According to r2SCAN+rVV10, Sb2SiS6 (P-4, No. 81) has a calculated E_g (freestanding monolayer) of 2.68 eV.
According to HSE06, B8 MnO has a calculated bandgap of 3.03 eV. As measured, MnO (manganosite, Fm-3m) has a band gap of 3.6 eV.
According to r2SCAN, CrV8Hf3 (P3m1, No. 156) has a V/N of 16.0 Å^3/atom.
At the r2SCAN+rVV10 level, NiBTe3 (P-3, No. 147) (no spin) shows a V/N of 22.4 Å^3/atom.
At the r2SCAN level, RuSr3KO6 (R-3c, No. 167) shows a net spin moment of 0.00 μB/atom.
According to r2SCAN, Nb2V4O9 (P1) has a D_calc of 5.51 g/cc, a decomposition energy ΔE_d (compound minus competing phases) of 65 meV/atom and a cohesive energy of 6.40 eV/atom.
At the r2SCAN+U level, Co7K5O12 (P1, No. 1) shows a V/N of 14.6 Å^3/atom.
According to r2SCAN+U, FeSbO4 (P-42_1m, No. 113) has a ΔH_f of -1.70 eV/atom.
At the r2SCAN level, ScAg3GeO5 (C2/m, No. 12) shows a D_calc of 6.61 g/cc, a decomposition energy ΔE_d (compound minus competing phases) of 42 meV/atom and a cohesive energy of 4.63 eV/atom.
According to r2SCAN+U, Mn2Fe2OsF15 (Cc) (remark: the magnetic order is undecided) has a net spin moment of 0.00 μB/atom.
At the r2SCAN+rVV10 level, Al4As2Se3 (P21) shows a calculated direct band gap of 2.65 eV.
According to r2SCAN, ZrSnSiO6 (P2/c) has a net spin moment of 0.00 μB/atom.
At the r2SCAN level, MnLiTe2 (I-42d, No. 122) shows a V/N of 30.5 Å^3/atom.
At the r2SCAN level, Na3PbTi2C6N12 (P-31m, No. 162) (remark: the magnetic order is undecided) shows a max. atomic moment of 0.39 μ_B, a magnetic polarization J of 0.04 T and an energy advantage of parallel spin alignment over the best alternative arrangement of 0.0 meV per magnetic atom.
At the r2SCAN level, SrCu2F6 (P21/c) shows a net spin moment of 0.00 μB/atom.
According to r2SCAN+rVV10, Ni3MoAs3 (P6_3mc, No. 186) has a D_calc of 8.17 g/cc, a decomposition energy ΔE_d (compound minus competing phases) of 128 meV/atom, a cohesive energy of 4.47 eV/atom and an electronic density of states at the Fermi level N(E_F) of 0.42 per eV per atom.